First-principles data

According to HSE06+BSE, CaClI (C2/m) has a binding energy of the first direct exciton of 1.037 eV, a lowest bright exciton energy of 4.526 eV and a RI at 589 nm (incl. excitons) of 1.993. At the HSE06+BSE level, SnTiO3 (P21/m) shows a binding energy of the first direct exciton of 0.449 eV, a lowest bright exciton energy of 2.809 eV and a RI at 589 nm (incl. excitons) of 2.561.